Calculated properties

When gaseous HfClBr3⁺ (doublet, cation of: tribromochlorohafnium) is calculated with ωB97X-D3(BJ), the Hirshfeld charge of the hafnium atom is 0.73 e, the Hirshfeld charge of the chlorine atom is -0.06 e, the minimum Hirshfeld charge on a single Br atom is 0.00 e, the highest Hirshfeld charge on any Br atom is 0.17 e, the integrated spin density on the Hf atom (Hirshfeld partitioning) is -0.01 and the integrated spin density on the Cl atom (Hirshfeld partitioning) is 0.00.